Calculated properties

Within r2SCAN shifted to the HSE06 gap, tetragonal Cs-Rb-Ga compound Cs2RbGa9 (space group I-4m2) is found to have a zero-frequency electronic refractive index of 5.02, an optical permittivity ε_opt of 25.2, an index of refraction at 589 nm of 4.67, a zero-frequency electronic birefringence Δn(0) of 0.750, a 589 nm birefringence of 1.348 and a photon energy hν at the 1 per micron onset of direct absorption of 0.76 eV. Within r2SCAN+rVV10, orthorhombic Ge4SbTe5 (space group Immm) is found to have a volume-normalized absorption cross section of a small nanosphere in water (400–700 nm) of 5.9 μm²/μm³ and a volume-normalized absorption cross section of a small nanosphere in water (700–1350 nm) of 1.5 μm²/μm³. Within r2SCAN, Zr3Au4Ga2 (space group C2/m) is found to have a worst-axis resistivity scaling figure of merit ρ_0 × λ of 26.4 ×10⁻¹⁶ Ω m² and a spin polarisation of the current of 2 %. monoclinic Ca7Si3N2 (space group P2/m) was studied in r2SCAN, where its mean Bader atomic volume of calcium equals 14.5 Å^3, its mean Bader atomic volume of silicon equals 41.5 Å^3 and its mean Bader atomic volume of nitrogen equals 19.3 Å^3.